Calculated properties

Within r²SCAN, FePt3Co8 (P2/m, No. 10) (remark: doubtful: it includes the strain energy of another functional's geometry) is found to have a ΔHf of -0.12 eV/atom. Within MS-PBEl, Sc4BiSe3 (P2/c, No. 13) (remark: doubtful: it includes the strain energy of another functional's geometry) is found to have a ΔHf of -1.35 eV/atom. Mg2AsN3 (Cmc21, No. 36) was studied in rev-vdW-DF2 (remark: doubtful: it includes the strain energy of another functional's geometry), where its ΔHf equals -0.56 eV/atom. La2FeO4 (Fmmm, No. 69) was studied in r²SCAN, where its ΔHf equals -3.01 eV/atom. PbAl2ZrO6 (P4/mmm) was studied in MACE-MPA-0 (machine-learned potential), where its ΔHf equals -2.61 eV/atom. Within HSE06, Ta2NbSiC4 (P3m1, No. 156) is found to have a ΔHf of -0.02 eV/atom. Pt2Ni9Ge (I4/mmm) (I4/mmm order with 67% unlike pairs) was studied in BEEF-vdW (remark: doubtful: it includes the strain energy of another functional's geometry), where its ΔHf equals -0.11 eV/atom. Rb3RhClF5 (Cm, No. 8) was studied in PET-MAD-S 1.6 (machine-learned potential), where its ΔHf equals -2.45 eV/atom. Within r²SCAN, LaRu2FeO6 (R3, No. 146) is found to have a ΔHf of -1.81 eV/atom. Within LDA, RbNaAuBr4 (Pmmm) is found to have a ΔHf of -1.31 eV/atom. FeSnSi2 (Cmcm) was studied in r²SCAN, where its ΔHf equals 0.21 eV/atom. Within PET-OMat-S (machine-learned potential), Fe2ZrGa2 (I4/mmm, No. 139) is found to have a ΔHf of -0.26 eV/atom. GeBi2S2Te2 (Pmm2) was studied in r2SCAN+SOC, where its ΔHf equals -0.09 eV/atom. Within SevenNet-l3i5 (machine-learned potential), Y2CuPtGa4Al8 (I4/mmm, No. 139) is found to have a ΔHf of -0.51 eV/atom. As measured, FeSi2 (β-lebeauite, Cmce) has a formation enthalpy of -19.4 kcal/mol, or -0.28 eV/atom (298 K). fluorite-type FeSi2 was studied in r²SCAN, where its ΔHf equals -0.07 eV/atom. Within HSE06, ZrMo3S2Te6 (P3m1, No. 156) (remark: doubtful: it includes the strain energy of another functional's geometry) is found to have a ΔHf of -0.50 eV/atom.